First-principles data

When K5TaO5 in C2/c, No. 15 is calculated with DFT-r2SCAN, the formation energy from the elements is -2.13 eV atom⁻¹.

We ran r²SCAN shifted to the HSE06 gap on Na2PdP2O7 in C2/c, No. 15 and found that its index of refraction for c-polarized light (589 nm) is 1.67, its n(589 nm) for E ⊥ bc is 1.72 and its nb(589 nm) is 1.72.

We ran DFT-r2SCAN on Chevrel phase HoMo6Se8 and found that its ⟨ε2^inter⟩ (800–2500 nm) is 3.8.

When CaMg2I6 in C2/m, No. 12 is calculated with r²SCAN+rVV10, the principal component of the electric field gradient at the calcium site is -0.57 ×10²¹ V/m², the electric field gradient asymmetry η at the calcium nucleus is 0.42, the unsigned quadrupole coupling constant (QCC) of Ca is 0.559 MHz, the highest NQR transition frequency for Ca is 0.118 MHz, the principal component of the electric field gradient at the magnesium site is 0.097 ×10²¹ V/m² and the electric field gradient asymmetry η at the magnesium nucleus is 0.69.

We ran DFT-r2SCAN on SmRhIn in P-62m, No. 189 and found that its average Bader volume per Sm atom is 18.9 Å3, its average Bader volume per Rh atom is 24.6 Å3 and its average Bader volume per In atom is 22.0 Å3.

When AgTaWO6 in P-31c, No. 163 is calculated with DFT-r2SCAN, the effective mass of electrons is 2.30 m_e.

When RbAuUSe2S in C2/m, No. 12 is calculated with r²SCAN+rVV10, the energy above the convex hull is 6 meV per atom, the cohesive energy (E_coh) is 4.46 eV atom⁻¹, the crystallographic density Dx is 7.19 g/cm3 and the formation enthalpy with spin-orbit coupling is -1.270 eV atom⁻¹.

We ran DFT-r2SCAN on Ca3Pd2Ag3 in P-62m, No. 189 and found that its mean Bader effective charge QB of Ca is 1.38 e, its mean Bader effective charge QB of Pd is -1.16 e and its mean Bader effective charge QB of Ag is -0.60 e.